Computed values

1. (001)-oriented AgReO4 surface in I41/a, #88, 8.7 Å thin film: GGA-PBEsol (remark: doubtful: it includes the strain energy of another functional's geometry) surface energy 0.33 J/m2